First-principles data

With DFT (PBEsol), we obtain for a neutral In-on-Al antisite in InAlAsBi [Pmm2] (32-atom cell) a mean outward shift of the defect site's first shell of neighbours of 0.140 Å and a largest shift of a host atom of 0.152 Å. With HSE06@PBE, we obtain for ferroelectric LiNbO<sub>3</sub>(11-20) surface [R3c, #161] (slab thickness = 5.1 Å) a calculated smallest direct gap of 5.504 eV. Experimentally, bulk LiNbO3 (R3c) has a smallest direct gap of 3.9 eV (single crystal, 298 K, direct transition). With DFT (LDA), we obtain for a two-dimensional crystal of FeI<sub>2</sub> [P-3m1, #164] (1 monolayer) a work function of 5.1 eV. With DFT (r2SCAN), we obtain for substitutional Cd on the Al site (Cd<sub>Al</sub>) (next to 8 Al and 4 Nb) in TiNbAl<sub>6</sub> [P4/mmm, #123] (1-in-24 replacement) a substitution energy of 1.6 eV.